{"compound": "Ca2Pd6As3", "space_group": "P31m", "system": "Sc dopant on a Ca site, 1/6 substitution", "method": "r2SCAN", "energy of substitution [eV]": 0.5}
{"compound": "KAgOsCl6", "space_group": "P312", "system": "I dopant on a Cl site, 1/18 substitution", "method": "r2SCAN", "remark": "doubtful: the cells may differ in a second way, such as a distortion that only some of them made, so their differences needn't come from the stated change", "energy of substitution [eV]": 0.5}
{"compound": "1T-PtSe2", "space_group": "P-3m1", "system": "Pb substituting for Pt, 1 in 9", "method": "LDA", "remark": "doubtful: it includes the strain energy of another functional's geometry", "energy of substitution [eV]": 1.6}
{"compound": "CaIrO3-type MgGeO3", "system": "Ti dopant on a Mg site, 1/6 substitution", "method": "vdW-DF-C09", "remark": "doubtful: it includes the strain energy of another functional's geometry", "energy of substitution [eV]": 1.5}
{"compound": "PdWP2", "space_group": "P63/mmc", "system": "Bi dopant on a P site, 1/16 substitution", "method": "PET-MAD-S 1.6 (machine-learned potential)", "energy of substitution [eV]": 2.4}
{"compound": "Ti6Co7Al16", "space_group": "Fm-3m", "system": "Zn dopant on a Co site (site 1 of 2), 1/7 substitution", "method": "rMS-RPBEl", "remark": "doubtful: it includes the strain energy of another functional's geometry", "energy of substitution [eV]": 1.4}
{"compound": "Cd4HgSe2Te3", "space_group": "Cm", "system": "As substituting for Te (site 2 of 3), 1 in 9", "method": "MACE-MPA-0+D3(BJ) (machine-learned potential)", "energy of substitution [eV]": 0.7}
{"compound": "ordered Sc0.125In0.5Ga0.375N", "space_group": "Cm", "system": "Cd dopant on an In site (site 2 of 4), 1/8 substitution", "method": "r2SCAN", "energy of substitution [eV]": 2.4}
{"compound": "PtZn3", "space_group": "Pm-3m", "system": "Co dopant on a Pt site, 1/8 substitution", "method": "r2SCAN", "energy of substitution [eV]": 1.8}
{"compound": "Ni3O8", "space_group": "R-3", "system": "N dopant on an O site (4-fold site), 1/24 substitution", "method": "r2SCAN", "remark": "not the ground state", "energy of substitution [eV]": 1.1}
{"compound": "BaMg2Sb2", "space_group": "C2/c", "system": "As dopant on a Sb site, 1/16 substitution", "method": "MACE-MPA-0 (machine-learned potential)", "energy of substitution [eV]": -0.4}
{"compound": "Ga6PAs5", "space_group": "Pm", "system": "Si substituting for Ga (site 3 of 6), 1 in 12", "method": "SG4", "remark": "doubtful", "energy of substitution [eV]": 1.2}
{"compound": "VRh", "space_group": "P4/mmm", "system": "Ge dopant on a Rh site, 1/16 substitution", "method": "r2SCAN", "energy of substitution [eV]": -0.1}
{"compound": "TiAlN2", "space_group": "I-42d", "system": "Zn dopant on an Al site, 1/8 substitution", "method": "optB88-vdW", "remark": "doubtful: it includes the strain energy of another functional's geometry", "energy of substitution [eV]": 1.7}
{"compound": "ordered Cd0.4Zn0.6Se", "space_group": "I-4m2", "system": "Cu dopant on a Zn site (site 1 of 2), 1/9 substitution", "method": "HSE06", "remark": "doubtful: it includes the strain energy of another functional's geometry", "energy of substitution [eV]": 2.1}
{"compound": "Ti3Al", "space_group": "P63/mmc", "system": "Ge dopant on a Ti site, 1/18 substitution", "method": "PBEsol", "energy of substitution [eV]": -0.5}
{"compound": "N5S5Cl", "space_group": "C2/c", "system": "P dopant on a N site (site 1 of 3), 1/20 substitution", "method": "HSE06+D3(BJ)", "remark": "doubtful: it includes the strain energy of another functional's geometry", "energy of substitution [eV]": 0.2}
{"compound": "Ti3Nb2C2N3", "space_group": "I4/mmm", "system": "O dopant on a N site (next to 2 Nb and 4 Ti), 1/15 substitution", "method": "SevenNet-l3i5 (machine-learned potential)", "energy of substitution [eV]": -1.3}
{"compound": "ordered MoSe1.5Te0.5", "space_group": "P3m1", "system": "Zr dopant on a Mo site (next to 3 Se and 3 Te), 1/8 substitution", "method": "rev-vdW-DF2", "energy of substitution [eV]": -0.6}
{"compound": "YCrPt6", "space_group": "P4/mmm", "system": "Pd dopant on a Pt site (next to 8 Pt and 4 Y), 1/24 substitution", "method": "r2SCAN", "energy of substitution [eV]": 0.1}
{"compound": "ordered In0.875Al0.125P0.5As0.5", "space_group": "Cm", "system": "Se dopant on a P site (site 2 of 4), 1/12 substitution", "method": "r2SCAN+rVV10+SOC", "remark": "doubtful", "energy of substitution [eV]": 0.2}
{"compound": "NaCl-type InAs", "system": "Zr dopant on an In site, 1/16 substitution", "method": "r2SCAN", "remark": "doubtful", "energy of substitution [eV]": -1.9}
{"compound": "Sr2N2I", "space_group": "C2/c", "system": "P dopant on a N site, 1/12 substitution", "method": "r2SCAN-L", "remark": "doubtful: it includes the strain energy of another functional's geometry", "energy of substitution [eV]": 0.1}
{"compound": "ZrTi2N3", "space_group": "P-3m1", "system": "Pb dopant on a Zr site, 1/8 substitution", "method": "PET-OMat-S (machine-learned potential)", "energy of substitution [eV]": 7.1}
{"compound": "Zn3Ta2O8", "space_group": "C2/c", "system": "Ge dopant on a Zn site (site 1 of 2), 1/6 substitution", "method": "r2SCAN", "energy of substitution [eV]": 2.2}
{"compound": "PtSi2", "space_group": "Pnnm", "system": "Ga dopant on a Si site, 1/16 substitution", "method": "HSE06", "energy of substitution [eV]": 0.2}
{"compound": "ordered Hf1.5Zr0.5N", "space_group": "C2/m", "system": "C dopant on a N site (next to 4 Hf and 2 Zr), 1/12 substitution", "method": "HSE06", "energy of substitution [eV]": 1.7}
{"compound": "TaRuB", "space_group": "Pmma", "system": "Nb substituting for Ta (11-fold site), 1 in 12", "method": "LDA", "remark": "doubtful: it includes the strain energy of another functional's geometry", "energy of substitution [eV]": 0.1}
{"compound": "Ti3ZnCN", "space_group": "P-3m1", "system": "Si dopant on a C site, 1/8 substitution", "method": "SevenNet-0 (machine-learned potential)", "energy of substitution [eV]": 3.1}
{"compound": "InGaPAs", "space_group": "P2221", "system": "Se substituting for As, 1 in 8", "method": "vdW-DF-C09", "remark": "doubtful: it includes the strain energy of another functional's geometry", "energy of substitution [eV]": 0.2}
{"compound": "Nb2CuZn3", "space_group": "P63/mmc", "system": "Al substituting for Zn, 1 in 18", "method": "r2SCAN", "energy of substitution [eV]": -0.8}
{"compound": "ordered NbWS2.5Se1.5", "space_group": "Pm", "system": "Sb dopant on a Se site (site 1 of 3), 1/6 substitution", "method": "HSE06+D3(BJ)", "energy of substitution [eV]": 2.0}